DFT results

formula, space group, system, functional, remark, change in the rigid work of separation per C atom (from the pure crystal's) [eV], "peak traction (in rigid separation, estimated at r2SCAN's peak opening) [GPa]", "relative change in the peak traction (from the pure crystal's, estimated at r2SCAN's peak opening) [%]"
TaN, P6̄m2, "cleavage fracture on a (101̄0) plane decorated with C_N substitutional defects, WC-type lattice, C density 2.95 nm⁻² or 1 in 4 primitive plane cells, charge-neutral cell, cut between atomic layers 1.70 Å apart, exposing N on one side and Ta on the other", PBEsol on rescaled r2SCAN geometries, not checked against measurements; may be of another magnetic state; the guest affects this cut only indirectly, -0.56, 57.5, -8.6